{"compound": "Hf4Fe4Cu2Rh2AlIn3", "space_group": "Fmm2", "system": "+1% biaxial strain in the (001) plane, other dimensions held", "method": "r2SCAN", "remark": "doubtful", "total magnetic moment per atom [μ_B/atom]": 0.20}
{"compound": "tetragonal Ti8Ir", "space_group": "I4/mmm", "method": "r2SCAN", "calculated energy band gap [eV]": 0.00}
{"compound": "Mg2RuH6", "space_group": "Fm-3m", "system": "at 6 GPa", "method": "LDA", "electron effective mass [m_e]": 0.67}
{"compound": "orthorhombic Ba2CdP2", "space_group": "Cmc21", "method": "PET-MAD-S 1.6 (machine-learned potential)", "VRH shear modulus G [GPa]": 24.60, "Hill-averaged Young's modulus [GPa]": 61.74, "Poisson's ratio (Voigt–Reuss–Hill average)": 0.255, "longitudinal wave velocity of the polycrystalline aggregate [km s⁻¹]": 3.921, "shear sound speed (polycrystalline) [km s⁻¹]": 2.249, "Debye temperature from elastic constants [K]": 237.6}